DFT results

- BiPd4As3 [Imm2], (100) face, 9.7 Å thin film: DFT-r2SCAN surface formation energy 0.69 J m⁻²